Calculated properties

Crystal; Space group; Case; Theory; Result
cubic SrF2; -; (1 1 1) face, 16.6 Å film; GGA-PBEsol; "average nearest-neighbor distance 2.486 Å; slab thickness between the outermost nuclei 14.95 Å; shortest interatomic contact 2.476 Å"
ordered PtGe0.5Si0.5; Pmc21; (0 1 0) face, 17.9 Å film; DFT-LDA; "average nearest-neighbor distance 2.399 Å; slab thickness between the outermost nuclei 16.45 Å; shortest interatomic contact 2.317 Å"
ordered CdS0.75Se0.25; P3m1; (11-20) face, 6.4 Å film; GGA-PBE; "average nearest-neighbor distance 2.521 Å; slab thickness between the outermost nuclei 4.751 Å; shortest interatomic contact 2.469 Å"
Hg2STe; R3m; (11-20) surface, 6.6 Å film; GGA-PBEsol; "average nearest-neighbor distance 2.575 Å; slab thickness between the outermost nuclei 5.033 Å; shortest interatomic contact 2.474 Å"
Au-In-Sn compound AuIn2Sn2; C2/m; (0 0 1) face, 12.7 Å film; GGA-PBE; "average nearest-neighbor distance 2.976 Å; slab thickness between the outermost nuclei 10.76 Å; shortest interatomic contact 2.910 Å"
C11b MoSi2; -; (1 0 0) face, 6.4 Å film; GGA-PBEsol; "average nearest-neighbor distance 2.527 Å; slab thickness between the outermost nuclei 4.638 Å; shortest interatomic contact 2.512 Å"
Lu2Si2O7; C2/m; (1 1 0) face, 10.6 Å film; GGA-PBEsol; "average nearest-neighbor distance 1.737 Å; slab thickness between the outermost nuclei 9.577 Å; shortest interatomic contact 1.628 Å"
MoGe2; Pnma; (100) surface, 6.3 Å film; GGA-PBEsol; "average nearest-neighbor distance 2.567 Å; slab thickness between the outermost nuclei 5.332 Å; shortest interatomic contact 2.549 Å"
Li-Ir-Ga compound LiIrGa2; -; film with its surfaces parallel to the (110) planes, about 8 Å thick, with Cd for the outermost Li; GGA-PBEsol; "average nearest-neighbor distance 2.590 Å; geometric thickness (center to center of the outermost atoms) 8.348 Å; substituent–host NN distance in the slab 2.793 Å"
Ta3Ge5Si; C2; (0 0 1) face, 6.8 Å film; GGA-PBE; "average nearest-neighbor distance 2.662 Å; slab thickness between the outermost nuclei 4.894 Å; shortest interatomic contact 2.554 Å"
L10 PtPd; -; (1 1 0) face, 13.6 Å film; GGA-PBEsol; "average nearest-neighbor distance 2.719 Å; slab thickness between the outermost nuclei 11.79 Å; shortest interatomic contact 2.677 Å"
cerium telluride CeTe3; Cmcm; 2D sheet, 1 layer; rev-vdW-DF2; "average nearest-neighbor distance 3.182 Å; geometric thickness (center to center of the outermost atoms) 9.046 Å; a 4.407 Å"
ordered Hf0.5Ti0.5O2; -; film with its surfaces parallel to the (100) planes, about 12 Å thick (on the ordered crystal's own axes), with Te for the outermost O; GGA-PBEsol; "average nearest-neighbor distance 1.971 Å; geometric thickness (center to center of the outermost atoms) 12.60 Å; substituent–host NN distance in the slab 2.696 Å"
ordered In0.5GaAl0.5S3; Cm; 2D sheet, 2 layers; PBE+D3(BJ); "average nearest-neighbor distance 2.319 Å; geometric thickness (center to center of the outermost atoms) 13.95 Å; mean layer spacing 8.141 Å"
Ga3PAsSb; Cm; (0 1 0) face, 4.1 Å film; GGA-PBEsol; "average nearest-neighbor distance 2.372 Å; slab thickness between the outermost nuclei 3.045 Å; shortest interatomic contact 2.292 Å"
ordered Ta0.5Nb0.5N; P-6m2; (11-20) face, 5.9 Å film; GGA-PBEsol; "average nearest-neighbor distance 2.058 Å; slab thickness between the outermost nuclei 4.356 Å; shortest interatomic contact 1.991 Å"
Si3C2Ge; I-4m2; (100) surface, 9.8 Å film; GGA-PBEsol; "average nearest-neighbor distance 1.956 Å; slab thickness between the outermost nuclei 9.582 Å; shortest interatomic contact 1.808 Å"
InGaPSb; R3m; (11-20) surface, 8.6 Å film; GGA-PBE; "average nearest-neighbor distance 2.533 Å; slab thickness between the outermost nuclei 7.737 Å; shortest interatomic contact 2.398 Å"
TiVSi2; Cmmm; (010) surface, 6.3 Å film; GGA-PBEsol; "average nearest-neighbor distance 2.511 Å; slab thickness between the outermost nuclei 4.256 Å; shortest interatomic contact 2.486 Å"
titanium niobium nitride Ti3NbN4; I4/mmm; (1 0 0) face, 8.6 Å film; GGA-PBE; "average nearest-neighbor distance 2.082 Å; slab thickness between the outermost nuclei 6.687 Å; shortest interatomic contact 2.011 Å"
2H-WTe2; -; 2D sheet, 2 layers; rev-vdW-DF2; "average nearest-neighbor distance 2.735 Å; geometric thickness (center to center of the outermost atoms) 10.74 Å; mean layer spacing 7.099 Å"
In2SeS; P-3m1; sheet, 2 layers; PBE+D3(BJ); "average nearest-neighbor distance 2.601 Å; geometric thickness (center to center of the outermost atoms) 13.59 Å; mean layer spacing 8.398 Å"
anti-CdCl2-type Cs2O; -; (11-20) face, 6.2 Å film; r²SCAN; "average nearest-neighbor distance 2.659 Å; slab thickness between the outermost nuclei 4.412 Å; shortest interatomic contact 2.577 Å"
Hf2Au; -; (001) film, about 12 Å thick, with Mn for the outermost Hf; GGA-PBEsol; "average nearest-neighbor distance 2.771 Å; geometric thickness (center to center of the outermost atoms) 8.689 Å; substituent–host NN distance in the slab 2.681 Å"
TiGeSb; P4/nmm; (1 0 0) face, 7.4 Å film; GGA-PBEsol; "average nearest-neighbor distance 2.676 Å; slab thickness between the outermost nuclei 5.593 Å; shortest interatomic contact 2.576 Å"
B20 NiSi; -; (0 0 1) face, 4.5 Å film; GGA-PBE; "average nearest-neighbor distance 2.300 Å; slab thickness between the outermost nuclei 2.857 Å; shortest interatomic contact 2.283 Å"
Bi2Te2Se; R-3m; sheet, 2 layers; PBE+D3(BJ); "average nearest-neighbor distance 3.050 Å; geometric thickness (center to center of the outermost atoms) 17.20 Å; mean layer spacing 9.957 Å"
tetragonal SrTiO3; I4/mcm; (1 0 0) face, 5.5 Å film; GGA-PBEsol; "average nearest-neighbor distance 1.960 Å; slab thickness between the outermost nuclei 4.662 Å; shortest interatomic contact 1.772 Å"
SnGe2Se2Te; P3m1; (11-20) face, 8.3 Å film; GGA-PBE; "average nearest-neighbor distance 2.677 Å; slab thickness between the outermost nuclei 6.528 Å; shortest interatomic contact 2.555 Å"
AlCu; P4/mmm; (110) surface, 11.8 Å film; GGA-PBEsol; "average nearest-neighbor distance 2.559 Å; slab thickness between the outermost nuclei 10.10 Å; shortest interatomic contact 2.501 Å"
defect stannite ZnIn2Se4; -; (1 0 1) face, 10.5 Å film; GGA-PBE; "average nearest-neighbor distance 2.503 Å; slab thickness between the outermost nuclei 9.387 Å; shortest interatomic contact 2.415 Å"
Pt-Sn compound PtSn4; Ccce; (0 0 1) face, 9.6 Å film; DFT-LDA; "average nearest-neighbor distance 2.665 Å; slab thickness between the outermost nuclei 8.425 Å; shortest interatomic contact 2.624 Å"